reaction Al(N(CH3)2)3* + ScCp2Cl* → Al(N(CH3)2)3Cl* + ScCp2* on Al/Sc-terminated Al3Sc(111)
functional: optB88-vdW//rev-vdW-DF2
remark: the same calculation in rev-vdW-DF2 missed its lab check
reaction barrier referenced to the separately adsorbed reactants: 1.30 eV

Ru (0001), bare, reaction Ru(tmm)(CO)3 → C7H5O3Ru* + H* (by C-H scission; Ru(tmm)(CO)3 = tricarbonyl(trimethylenemethane)ruthenium) at a full inhibitor layer of acetylacetone (enol) (bound by Hacac → C5H7O2* + ½ H2; 2.5 per nm²), supercell area of 1.57 nm²
functional: r2SCAN+rVV10
remark: not checked against measurements
ΔETS (vs. separated reactants): 1.23 eV
energy barrier with respect to the adsorbed state: 1.84 eV
inhibitor-induced shift in transition-state energy (inhibited minus uninhibited surface, each at its best site): 4.86 eV
ΔE, separated reactants → adsorbed products: 0.39 eV

aqueous cleavage of the Si-Si bond of SiH-Si across the dimer of a nine-atom cage cut from Si(100) and capped with H (a cluster model of silicon) by HF, explicit solvation by 3 extra waters, 1 molar etchant, direct channel, not via an adduct
functional: ωB97M-V/C-PCM//B3LYP-D4
remark: this method missed its lab check; in ωB97M-V/SMD it lies below a neighboring minimum, so is no barrier from that side
Gibbs free energy of the second transition state (H transfer) relative to the separated reactants at 25 °C: 92.0 kJ mol⁻¹

the Σ9 (114)[1-10] symmetric tilt grain boundary in fcc Al
functional: PBEsol + Landauer transport
remark: the same calculation in r2SCAN missed its lab check
AR: 0.287 fΩ m²
electron reflection coefficient R (mean): 30.5 %
area-normalized Landauer conductance: 1.061 ×10¹⁵ S/m²

the gas-phase reaction BMe2(NCO) → BMe2 + NCO
functional: ωB97M-V//PBE0-D3(BJ)
remark: not checked against measurements
BDE at 298 K: 572.1 kJ mol⁻¹
reaction free energy at 298 K and 1 bar: 523 kJ mol⁻¹
reaction free energy at 500 K and 1 bar: 487 kJ mol⁻¹
reaction free energy at 700 K and 1 bar: 451 kJ mol⁻¹

adsorption layer of NH2 on the (10-11) facet of epsilon-phase TaN with nitrogen termination, A = 1.12 nm²
functional: RPBE//rev-vdW-DF2
remark: not checked against measurements; the surface itself rearranges
ΔEf per adsorbate at 11.6 nm^-2 vs. NH3(g) and H2(g), mean: -0.22 eV

missing O atom near the interface of amorphous Hf0.5Zr0.5O2 with amorphous SiO2, distance to interface 1 = 3.1 Å, in a-SiO2, Si coordination number 2
functional: HISS
remark: one site in one model; not converged with the cell's size; the same calculation in HSE06 missed its lab check
thermodynamic transition level ε(+2/0) relative to the valence band maximum of amorphous Hf0.5Zr0.5O2: 3.50 eV

gas-phase reaction Rh(MeCp)(CO)2 + NH3 → Rh(NH2)(CO)2 + MeCpH
functional: transition-state theory on ωB97M(2)//PBE0-D3(BJ)
remark: not checked against measurements; the saddle lies below the separated products; the barrier from the reactants' complex may be much higher
log10 k_eff (s⁻¹) per molecule at 100 Pa co-reactant pressure and 200 °C: -14.0
log10 k_eff (s⁻¹) per molecule at 100 Pa co-reactant pressure and 300 °C: -10.5
log10 k_eff (s⁻¹) per molecule at 100 Pa co-reactant pressure and 400 °C: -8.6

amorphous SiO2 with 4.1 OH per 100 Å² of surface, HfCl4 adsorbed on a full inhibitor layer of CF3COOH (bound by CF3COOH + OH* → C2O2F3* + H2O; 3.4 per nm²), supercell area of 1.45 nm²
functional: HSE06-D3(BJ)//r2SCAN+rVV10
remark: not checked against measurements; one patch of a glass that a learned potential made; the slab has a lower form
molecular adsorption energy (negative if bound): -0.65 eV

cubic RhAl [#221], bound H–vacancy pair, with the vacancy on the Al site,, 2 Rh and 1 Al around the H atom, energy to form the vacancy counted, H2 gas as the H source, removed Al placed in a pure Al reservoir
functional: RPBE on rescaled r2SCAN geometries
remark: not checked against measurements
E_sol (no ZPE): 2.37 eV
energy of dissolution (r2SCAN ZPVE included): 2.40 eV

surface-bound SiH3CH3 on silicon-terminated NbSi2(10-12)
functional: rev-vdW-DF2
remark: this method missed its lab check on binding energies
adsorption free energy in the harmonic approximation at 200 °C and 10 Pa: 0.35 eV
adsorption free energy in the harmonic approximation at 300 °C and 10 Pa: 0.60 eV
adsorption free energy in the harmonic approximation at 400 °C and 10 Pa: 0.85 eV

tetragonal ZrO2 [#137], tetragonal structure, in shear on (010) along [001], other stresses relaxed
functional: r2SCAN
d(Zr–O) of the most stretched bond at shear strain γ = 5.2%: 2.554 Å
d(Zr–O) of the most stretched bond at shear strain γ = 5.7%: 2.570 Å
d(Zr–O) of the most stretched bond at shear strain γ = 6.1%: 2.588 Å
d(Zr–O) of the most stretched bond at shear strain γ = 7%: 2.627 Å